[r2SCAN+rVV10] RbErO2(0001)/ZnAl2S4(111) interface: work of separation = 1.71 J/m2, shortest nearest-neighbor distance across the interface = 1.80 angstrom, interface dipole potential step ΔV = -5.10 eV
[r2SCAN+rVV10] ThSe2(001)/AgCuS(001) interface: work of separation = 1.13 J/m2, shortest nearest-neighbor distance across the interface = 2.34 angstrom
[r2SCAN+rVV10] ScSb(100)/BaWO4(001) interface (remark: this method failed a lab check: work of separation): work of separation = 0.993 J/m2
[r2SCAN+rVV10] P63/mmc Cd(0001) on Fm-3m ThO2(111) (remark: this method failed a lab check: work of separation): work of separation = 0.571 J/m2
[r2SCAN+rVV10] RuB2(001)/monoclinic ZrO2(110) interface (remark: this method failed a lab check: work of separation): work of separation = 2.05 J/m2
[r2SCAN+rVV10] Fm-3m GeTe(100) on Cmce Ba2PdF6(100): work of separation = 0.573 J/m2, shortest nearest-neighbor distance across the interface = 2.07 angstrom, interface dipole potential step ΔV = 0.0666 eV
[r2SCAN+rVV10] Lu(10-10)/RbAu(110) interface (remark: this method failed a lab check: work of separation): work of separation = 1.63 J/m2
[r2SCAN+rVV10] SnS2(0001)/CdZnTe2(112) [zincblende (110)] interface: work of separation = 0.180 J/m2, shortest nearest-neighbor distance across the interface = 3.49 angstrom, interface dipole potential step ΔV = 0.0503 eV